intermetallic ThNiIn(10-10) surface [P-62m], d_slab = 12.5 Å by r2SCAN+rVV10 -> DOS near EF (about ±0.2 eV) 0.675 states/eV per atom
intermetallic CoGa, (110) surface slab, thickness ≈ 12 Å by DFT-PBEsol -> DOS near EF (about ±0.2 eV) 0.598 states/eV per atom
TaSTe(001) surface [F-43m], d_slab = 16.0 Å by DFT-r2SCAN -> DOS near EF (about ±0.2 eV) 0.506 states/eV per atom
ordered W0.5Mo0.5(001) surface [P21/m], d_slab = 20.5 Å by DFT-PBEsol -> DOS near EF (about ±0.2 eV) 0.653 states/eV per atom
CuGa2SiN4 [P-6m2] by DFT-PBE -> DOS near EF (about ±0.2 eV) 0.169 states/eV per atom
1T-Nb2CS2, 2D sheet, 2-layer-thick film by DFT-PBE -> DOS near EF (about ±0.2 eV) 0.262 states/eV per atom
PdAu2 [Cmcm], (001) surface, 8.2 Å film by DFT-PBE (remark: doubtful) -> DOS near EF (about ±0.2 eV) 0.415 states/eV per atom
ordered Mg0.25Cd0.75, (111) surface slab, thickness ≈ 10 Å by DFT-PBEsol -> DOS near EF (about ±0.2 eV) 0.448 states/eV per atom
vanadium disulfide [P-3m1], 2D sheet, thickness 1 layer by r2SCAN+D3(BJ) -> DOS near EF (about ±0.2 eV) 0.761 states/eV per atom
PtNi2 [I4/mmm], (100) surface, 6.6 Å film by DFT (LDA) (remark: doubtful: the cell's symmetry or starting geometry may have kept it from a lower structure) -> DOS near EF (about ±0.2 eV) 1.888 states/eV per atom, near-EF spin polarization -58.71 %, maximum local spin moment 0.782 μ_B
MoNbCN(11-20) surface [P3m1], d_slab = 7.3 Å by DFT-PBE -> DOS near EF (about ±0.2 eV) 0.422 states/eV per atom
intermetallic Li2Au5(100) surface [C2/m], d_slab = 14.0 Å by DFT-PBE -> DOS near EF (about ±0.2 eV) 0.272 states/eV per atom
NbW2CrP2 [P4mm], (110) surface, 4.5 Å film by DFT-PBE (remark: doubtful) -> DOS near EF (about ±0.2 eV) 0.642 states/eV per atom
Hf2CN [R-3m] by DFT-r2SCAN -> DOS near EF (about ±0.2 eV) 0.207 states/eV per atom, mean Fermi velocity ⟨vF⟩ 9.602 10⁵ m/s
CsSi [Cmcm], (001) surface, 11.7 Å film by DFT-PBEsol -> DOS near EF (about ±0.2 eV) 0.338 states/eV per atom
CoPd [Pmmn], (100) surface, 7.9 Å film by DFT-PBEsol -> DOS near EF (about ±0.2 eV) 1.097 states/eV per atom, near-EF spin polarization -73.97 %, maximum local spin moment 2.045 μ_B
CoIrGeSi(100) surface [P21], d_slab = 18.4 Å by DFT-r2SCAN -> DOS near EF (about ±0.2 eV) 0.511 states/eV per atom
ordered Hf0.5Zr0.5C(10-10) surface [R-3m], d_slab = 5.7 Å by DFT-PBE -> DOS near EF (about ±0.2 eV) 0.662 states/eV per atom
Ti2Cu [I4/mmm] by DFT-r2SCAN -> DOS near EF (about ±0.2 eV) 0.473 states/eV per atom, mean Fermi velocity ⟨vF⟩ 3.609 10⁵ m/s
fcc nickel(110) surface, d_slab = 8.7 Å by DFT-PBE -> DOS near EF (about ±0.2 eV) 1.901 states/eV per atom, near-EF spin polarization -81.13 %, maximum local spin moment 0.753 μ_B
intermetallic W6Mo(11-20) surface [R-3], d_slab = 11.9 Å by PW91 -> DOS near EF (about ±0.2 eV) 0.667 states/eV per atom
titanium monosilicide(100) surface [Cmmm], d_slab = 7.3 Å by DFT (LDA) -> DOS near EF (about ±0.2 eV) 0.742 states/eV per atom
intermetallic TiPt3, (111) surface slab, approximately 9 Å thick, with Ir on the outermost Pt sites by vdW-DF-cx -> DOS near EF (about ±0.2 eV) 0.859 states/eV per atom
niobium diselenide [P63/mmc], 2D sheet, 2-layer-thick film by PBE+D3(BJ) -> DOS near EF (about ±0.2 eV) 0.890 states/eV per atom
InCu3O2 [R-3m] by DFT-PBEsol (remark: doubtful) -> DOS near EF (about ±0.2 eV) 0.087 states/eV per atom
intermetallic Fe5Co4Ni [P4/mmm] by WC -> DOS near EF (about ±0.2 eV) 0.923 states/eV per atom, near-EF spin polarization -69.26 %, maximum local spin moment 2.797 μ_B
Ag, (001) film, about 10 Å thick, with Ni for the outermost Ag by DFT-PBE -> DOS near EF (about ±0.2 eV) 1.670 states/eV per atom, near-EF spin polarization -76.61 %, maximum local spin moment 0.532 μ_B
CoNi2Al3 [P-3m1], (10-10) surface, 7.0 Å film by DFT-PBEsol -> DOS near EF (about ±0.2 eV) 0.589 states/eV per atom
α-zirconium monosilicide(100) surface [Pnma], d_slab = 6.9 Å by DFT (LDA) -> DOS near EF (about ±0.2 eV) 0.552 states/eV per atom
titanium molybdenum carbide TiMoC [P3m1], (11-20) facet, d_slab = 6.0 Å by DFT (LDA) -> DOS near EF (about ±0.2 eV) 0.917 states/eV per atom
cobalt indium antimonide Co2InSb [P21], (100) facet, d_slab = 4.9 Å by DFT-PBEsol -> DOS near EF (about ±0.2 eV) 1.147 states/eV per atom, near-EF spin polarization -37.72 %, maximum local spin moment 1.250 μ_B
TaSi3C2Ge2 [P3m1], (11-20) surface, 5.1 Å film by DFT-PBEsol (remark: doubtful) -> DOS near EF (about ±0.2 eV) 0.295 states/eV per atom